crystal & symmetry & system & functional & volume [Å³ per atom] \\
\hline
rhombohedral BiCsSSe & R3m & +0.8% biaxial strain parallel to (0001) & PET-OMat-S (machine-learned potential) & 33.4 \\
WMoRu5Ag & Amm2 & +0.8% biaxial strain in the (001) plane & r2SCAN & 14.5 \\
cubic ordered Ba0.5Sr0.5HfO3 & Fm-3m & - & LDA & 13.7 \\
tetragonal Co6RhMo & P4/mmm & - & PET-OMat-S (machine-learned potential) & 11.6 \\
tetragonal CdCu2O4 & I41/a & - & PBEsol & 10.6 \\
tetragonal NbRb3O8 & I-42m & - & HSE06 & 17.3 \\
orthorhombic GaIn5As3Sb3 & Pmm2 & - & PBEsol & 30.4 \\
tetragonal ordered Zr0.75Ti0.25PtPd2 & I4/mmm & - & PBEsol & 15.4 \\
cubic RuCr2 & Fd-3m & - & PBEsol & 11.9 \\
monoclinic ordered In2.5Ga0.5NAs2 & Cm & - & PET-OMAD-S (machine-learned potential) & 22.6 \\
orthorhombic In2Co3B2 & Cmmm & - & PBEsol & 11.4 \\
cubic NbHfSrLiO6 & F-43m & - & SCAN & 12.9 \\